Calculated properties

RPBE run on single yttrium atom on the (100) face of tungsten (remark: the same calculation in r2SCAN+rVV10 missed its lab check on metal adatoms) finished: adsorption energy relative to the free atom (negative = bound) = -4.761 eV
PBEsol run on single Co atom adsorbed on Ti(0001) at a biaxial strain of −3% (remark: the same calculation in r2SCAN+rVV10 missed its lab check on metal adatoms; probably depends on the cell's size; the program warned about an electronic state; functionals disagree on its spin; the clean slab's structure differs between functionals) finished: adsorption energy relative to the free atom (negative = bound) = -5.868 eV